Oxygen replacing hydrogen in trigonal Cs2LiMnH6 [P-3m1, no. 164] (5.56% O-doped) was studied in DFT-PBEsol, where its total spin moment ms of the cell equals 7 μ_B and its maximum spin magnetic moment on a single atom equals 2.463 μ_B.